DFT results

formula & symmetry & functional & result & experiment \\
\hline
Na2ThTi3O9 & Pnma & r²SCAN & electronic part of the relative permittivity (ε$_{el}$) 5.50; minimum optical vibrational frequency 56 cm^-1; highest optical phonon frequency for q → 0 including the nonanalytic term 897 cm^-1; maximum principal refractive index n$_{max}$ 2.37; largest principal value of Z*(Ti) 7.70 e & - \\
Tl$_{3}$(BH$_{4}$)Br$_{2}$ & No. 44 & G0W0 with spin-orbit coupling & calculated VBM–CBM gap 3.98 eV & - \\
AlSbSe$_{3}$ & No. 36 & r2SCAN+rVV10 & volume 27.6 Å^3/atom & - \\
Hg$_{3}$In$_{2}$Te$_{5}$Br$_{2}$ & No. 38 & r2SCAN+rVV10 & volume 34.6 Å^3/atom & - \\
BiThSe & No. 129 & r2SCAN+rVV10 & formation energy from the elements -1.30 eV atom⁻¹ & - \\
Ca$_{2}$TiSiO$_{6}$ & No. 14 & HSE06 & calculated VBM–CBM gap 4.42 eV & - \\
gamma-manganese(IV) oxide & No. 12 & HSE06 & formation energy from the elements -1.63 eV atom⁻¹ & MnO2 (TiO2 type): formation enthalpy = -520 kJ/mol \\
Mn2RhH & I-4m2 & r²SCAN & v$_{F}$ (rms) 3.35 10⁵ m/s; difference in squared plasma frequency (majority spin minus minority spin) 0.0 eV² & - \\